Computed values

| crystal | space group | case | theory | remark | result |
|---|---|---|---|---|---|
| AlGa3Ge4O14 | P1, #1 | - | r²SCAN | - | mean atomic volume 11.9 Å3/atom |
| MgSc3Ni2 | P4/mmm, #123 | Ca_Mg, Ca doping level: 25% | LDA | - | density of electronic states g(E) within roughly 0.4 eV on either side of the Fermi level 0.883 states/eV per atom |
| CoTeO3 | Pnma, #62 | (001) face, 5.3 Å thick | PBEsol+DMFT | not the ground state | largest local d moment surviving at long times in the paramagnet 2.877 μB; largest equal-time local magnetic moment of any d shell 2.905 μB |
| Cd3Zn3S4Se2 | C2, #5 | (100) face, 18.1 Å thick | EV93 | - | EA 3.50 eV |
| H2MnAsO5 | C2/c, #15 | V_Mn×, 36-atom supercell | PBEsol+DMFT | not the ground state | largest local d moment surviving at long times in the paramagnet 2.985 μB; largest equal-time local magnetic moment of any d shell 3.173 μB |
| ZrSn2S6 | P-31m, #162 | - | rVV10 | - | bulk modulus B 34 GPa |
| ordered Ga0.25Al0.75As | P3m1, #156 | V_Al× (site 6 of 6), 64-atom supercell, elemental reference states | r²SCAN | - | E_form 4.30 eV |
| TaIrZn2 | F-43m, #216 | (110) face, 6.5 Å thick | WC | - | work function Φ 4.62 eV |